Simulation summary

| Crystal | Space group | Theory | Calculated electronic band gap [eV] |
|---|---|---|---|
| Mg₂Pb₂SSe₃ | P3m1 | DFT (PBEsol) | 1.0 |